{"formula": "AlV3", "sg": "P63/mmc", "xc": "HISS", "computed band-gap energy [eV]": 0.0, "expt.": "AlV3 (phase not stated): band gap = 0 eV (a metal, no gap)"}
{"formula": "alpha-B2O3", "case": "ε = +3% along [0001], all other strain components zero", "xc": "DFT (PBEsol)", "computed band-gap energy [eV]": 6.3, "expt.": "unstrained B2O3 (α, hexagonal, P3121): band gap = 9.0 eV"}
{"formula": "Nb15Ti", "sg": "Pm-3m", "case": "(110) in-plane biaxial strain of +0.8%", "xc": "r²SCAN+D3(BJ)-ATM", "computed band-gap energy [eV]": 0.0}
{"formula": "Cd4SSe2Te", "sg": "R3m", "xc": "DFT-LDA", "computed band-gap energy [eV]": 0.0}